Computed values

[r²SCAN-D4//ωB97X-D3(BJ)] gaseous PtCl2⁺, quartet, cation of: platinum dichloride: E_elec(S = 1/2) − E_elec(S = 3/2) = 0.14 eV
[scalar-relativistic Hartree-Fock] isolated neutral Cd–W diatomic system, lowest electronic state found, relative to the separated-atom limit (remark: not checked against measurements; lacks spin-orbit coupling, which matters here): interaction energy at a separation of 1.8 Å = 12.51 eV, interaction energy at a separation of 2 Å = 6.074 eV, interaction energy at a separation of 2.2 Å = 2.872 eV, interaction energy at a separation of 2.4 Å = 1.286 eV, interaction energy at a separation of 2.6 Å = 0.525 eV
[harmonic transition-state theory on r²SCAN+rVV10//rev-vdW-DF2] decomposition of adsorbed PO to O and P adatoms over Ru/Si-terminated RuSi(110) (CsCl prototype) (remark: the same calculation in rev-vdW-DF2 missed its lab check on barriers): log10(kf/s⁻¹) at 200 °C = 4.7, log10(kf/s⁻¹) at 300 °C = 6.2, log10(kf/s⁻¹) at 400 °C = 7.2, log10 of the reverse rate coefficient in s⁻¹ per surface site at 300 °C, for unit coverages of the reacting species = 4.0
[r²SCAN+rVV10//rev-vdW-DF2] cyclo[CH(Si)CHCHCHCH]* on Ni-terminated δ-Ni₂Si(100) (b < a < c setting) (remark: the same calculation in rev-vdW-DF2 missed its lab check): energy of formation from SiH₄(g), CH₄(g) and H₂(g) = 3.99 eV
[r²SCAN-D4/SMD//B3LYP-D4 with no outer waters] aqueous conversion of [Cu(C4H4O5)(H2O)5] (octahedral, doublet, ligand bound by 1 carboxyl O, protonated at alcohol O) to [Cu(C4H4O5)(H2O)3] (octahedral, doublet, ligand bound by 1 alcohol OH and 2 carboxyl O, protonated at coordinated alcohol O), balanced by liquid water; ligand, in any protonation state: L-malate (remark: not checked against measurements): standard Gibbs energy change (ΔG°, 25 °C) = -13.5 kJ/mol
[DD-RSH-CAM] 4H-SiC (space group P6₃mc), point defect K_Si, site 2a, first coordination shell 4 × C, average site–C distance 1.88 Å: trap level Et − Ev (+/0) = 1.29 eV, trap depth Ec − Et (+/0) = 2.05 eV, trap level Et − Ev (0/−) = 1.80 eV, trap depth Ec − Et (0/−) = 1.54 eV, trap level Et − Ev (−/2−) = 2.24 eV, trap depth Ec − Et (−/2−) = 1.10 eV
[r²SCAN+rVV10 on r²SCAN geometries] an extra Al atom in densified amorphous SiO2, charge +1, Fermi level at mid-gap, mean over cells' lowest sites (remark: not checked against measurements; the glass is a bond-switching model): E_sol (ref. bulk Al) = 0.45 eV, E_sol (ref. free Al atom) = -3.28 eV
[scalar-relativistic CCSD(T)] isolated neutral Co–Re diatomic system, lowest-energy state found, separate α and β spatial orbitals (remark: unlike r2SCAN's): Nα − Nβ at R = 1.5 Å = 2, Nα − Nβ at R = 1.8 Å = 6